Calculated properties

When Al on Si's site next to Ga on Si's site in diamond cubic Si [Fd-3m] (charge -1, spin 1/2, about C3v symmetry, nucleus: Si with 3 Si at 2.34 to 2.36 Å and 1 Ga at 2.37 Å, 2.37 Å from the atom with the most spin, mean of 3 alike) is calculated with HSE06 (remark: the isotropic part lacks core polarization), the isotropic ²⁹Si hyperfine coupling a is -4.26 MHz and the axial ²⁹Si hyperfine coupling b (A∥ = a + 2b) is -2.94 MHz.

We ran PBEsol on HSE06 geometries on the vacancy-Cl pair (V_{Si}–Cl_{C}) in 4H-carborundum (4H polytype, charge +2, spin 3/2, on the hexagonal site of Si and the quasi-cubic site of C, about Cs symmetry, nucleus: Si with 4 C at 1.85 to 1.89 Å, 1.85 Å from the atom with the most spin, mean of 2 alike) (remark: a state with opposed spins is lower; the ground state is unsure; the isotropic part lacks core polarization) and found that its isotropic ²⁹Si hyperfine coupling a is 8.30 MHz and its axial ²⁹Si hyperfine coupling b (A∥ = a + 2b) is 0.06 MHz.